DFT results

crystal	system	functional	remark	transition level above valence band of amorphous HfO2 (+1/-1) [eV]
O vacancy with added H near the amorphous HfO2/amorphous SiO2 interface	a-SiO2 side of interface 1, d = 0.8 Å	TASK	one site in one model; includes a wider rearrangement of the stack; the same calculation in HSE06 missed its lab check	3.30